With r²SCAN+rVV10, we obtain for the etch step (*O)SiF3 + Cl2(g) → *OCl + SiClF3(g) (Cl2 breaking the last Si-O back bond; once the site has reacted with 1 HF) on a-SiO2 surface with OH coverage of 4.1 nm⁻² (four-coordinate Si site, Si-F = 1.56/1.57/1.58 Å and Si-O = 1.59 Å in the initial state, 1.59 Å bond dissociates, 1.45 nm² periodic cell) (remark: one patch of a glass that a learned potential made; one site of one small amorphous model; the surface is metastable, as it has a lower form; so low a frequency is only rough) a transition-state imaginary frequency ν‡ (lower limit) of 144 cm-1.